compound	space group	system	method	remark	result
monoclinic HfO2	P21/c	point defect Fe_{i}, charge -1, spin 1/2, about C1 symmetry, nucleus: O with 1 Fe at 2.02 Å and 3 Hf at 2.11 to 2.15 Å, 2.02 Å from the atom with the most spin	HSE	-	¹⁷O hyperfine coupling (Axx + Ayy + Azz)/3 -14.7 MHz; anisotropic ¹⁷O hyperfine coupling constant b (A∥ = a + 2b) -2.32 MHz; quadrupolar coupling constant χ of oxygen-17 -1.57 MHz; asymmetry parameter η 0.61; Voronoi spin population of the atom 0.007 electrons; integrated s spin density inside the atomic PAW sphere 0.002 electrons
α-Al2O3	R-3c	nearest-neighbor N_{O}–V_{O} pair, charge +2, spin 1/2, about C1 symmetry, nucleus: O with 4 Al at 1.83 to 2.03 Å, 2.78 Å from the atom with the most spin	DD-PBE0 on HSE06 geometries	-	¹⁷O hyperfine coupling (Axx + Ayy + Azz)/3 -9.94 MHz; anisotropic ¹⁷O hyperfine coupling constant b (A∥ = a + 2b) -5.10 MHz; quadrupolar coupling constant χ of oxygen-17 2.25 MHz; Voronoi spin population of the atom 0.028 electrons
α-quartz SiO2	-	nearest-neighbor Ge_{Si}–N_{O} pair, charge 0, spin 1/2, about C1 symmetry, nucleus: O with 2 Si at 1.61 Å, 3.13 Å from the atom with the most spin	HSE	-	¹⁷O hyperfine coupling (Axx + Ayy + Azz)/3 -1.17 MHz; anisotropic ¹⁷O hyperfine coupling constant b (A∥ = a + 2b) -0.71 MHz; quadrupolar coupling constant χ of oxygen-17 -5.51 MHz; asymmetry parameter η 0.17; Voronoi spin population of the atom 0.003 electrons; p contribution to the site's PAW-sphere spin magnetisation 0.002 electrons
beta-Ga2O3	C2/m	point defect Mg_{Ga}, charge 0, spin 1/2, on the Ga site with 6 O at a mean 2.00 Å, about C1 symmetry, nucleus: O with 3 Ga at 1.85 to 1.93 Å, 2.78 Å from the atom with the most spin	PBEsol on HSE06 geometries	-	¹⁷O hyperfine coupling (Axx + Ayy + Azz)/3 -2.78 MHz; anisotropic ¹⁷O hyperfine coupling constant b (A∥ = a + 2b) -8.01 MHz; quadrupolar coupling constant χ of oxygen-17 6.04 MHz; Voronoi spin population of the atom 0.049 electrons
ZnO	-	nearest-neighbor V_{Zn}–H_{i} pair, charge +1, spin 1, about Cs symmetry, nucleus: O with 4 Zn at 1.95 to 1.98 Å, 3.04 Å from the atom with the most spin, mean of 2 alike	r2SCAN on HSE06 geometries	in a test radical the isotropic part was over 25% off the all-electron value	¹⁷O hyperfine coupling (Axx + Ayy + Azz)/3 -2.09 MHz; anisotropic ¹⁷O hyperfine coupling constant b (A∥ = a + 2b) -3.24 MHz
InGaZnO4	P2/m	point defect V_{In}, Ga and Zn ordered in rows, charge 0, spin 1/2, on the In site with 6 O at a mean 2.19 Å, about C1 symmetry, nucleus: O with 1 Ga at 1.87 Å and 2 Zn at 1.95 to 1.97 Å, 3.55 Å from the atom with the most spin	r2SCAN on HSE06 geometries	the state is in doubt; in a test radical the isotropic part was over 25% off the all-electron value	¹⁷O hyperfine coupling (Axx + Ayy + Azz)/3 -4.88 MHz; anisotropic ¹⁷O hyperfine coupling constant b (A∥ = a + 2b) -3.30 MHz
cubic Y2O3	Ia-3	interstitial O, charge +1, spin 1/2, about C1 symmetry, nucleus: O with 4 Y at 2.26 to 2.35 Å, 2.85 Å from the atom with the most spin	DD-PBE0 on HSE06 geometries	-	¹⁷O hyperfine coupling (Axx + Ayy + Azz)/3 -4.31 MHz; anisotropic ¹⁷O hyperfine coupling constant b (A∥ = a + 2b) -4.70 MHz; quadrupolar coupling constant χ of oxygen-17 0.51 MHz; Voronoi spin population of the atom 0.025 electrons
HfSiO4	I41/amd	vacancy of Si, charge +1, spin 3/2, about Cs symmetry, nucleus: O with 1 Si at 1.63 Å and 2 Hf at 2.15 to 2.31 Å, 2.19 Å from the atom with the most spin	PBEsol on HSE06 geometries	this charge is never the stable one; a lower, rearranged state exists; the state is in doubt; the ground state is unsure	¹⁷O hyperfine coupling (Axx + Ayy + Azz)/3 -25.6 MHz; anisotropic ¹⁷O hyperfine coupling constant b (A∥ = a + 2b) -7.19 MHz; Voronoi spin population of the atom 0.136 electrons
ordered Hf0.5Zr0.5O2	Pc	point defect Al_{Zr}, polar orthorhombic phase, Hf and Zr in alternate (001) planes, charge 0, spin 1/2, about C1 symmetry, nucleus: O with 1 Al at 1.97 Å, 1 Hf at 2.35 Å and 1 Zr at 2.47 Å, with the most spin	DD-PBE0 on HSE06 geometries	a lower, rearranged state exists	¹⁷O hyperfine coupling (Axx + Ayy + Azz)/3 -46.2 MHz; anisotropic ¹⁷O hyperfine coupling constant b (A∥ = a + 2b) -121 MHz; quadrupolar coupling constant χ of oxygen-17 -13.0 MHz; Voronoi spin population of the atom 0.802 electrons
bixbyite In2O3	Ia-3	vacancy of In, charge -2, spin 1/2, on the In site with 6 O at a mean 2.19 Å, about C1 symmetry, nucleus: O with 3 In at 2.20 to 2.28 Å, with the most spin	r2SCAN on HSE06 geometries	this charge is never the stable one; in a test radical the isotropic part was over 25% off the all-electron value	¹⁷O hyperfine coupling (Axx + Ayy + Azz)/3 -89.7 MHz; anisotropic ¹⁷O hyperfine coupling constant b (A∥ = a + 2b) -110 MHz
monoclinic ZrO2	P21/c	point defect Cu_{Zr}, charge +2, spin 3/2, about C1 symmetry, nucleus: O with 2 Zr at 2.08 to 2.11 Å and 1 O at 2.28 Å, 2.73 Å from the atom with the most spin	HSE	a lower, rearranged state exists; the ground state is unsure	¹⁷O hyperfine coupling (Axx + Ayy + Azz)/3 -15.8 MHz; anisotropic ¹⁷O hyperfine coupling constant b (A∥ = a + 2b) -37.6 MHz; quadrupolar coupling constant χ of oxygen-17 -12.0 MHz; asymmetry parameter η 0.27; Voronoi spin population of the atom 0.733 electrons; integrated s spin density inside the atomic PAW sphere 0.011 electrons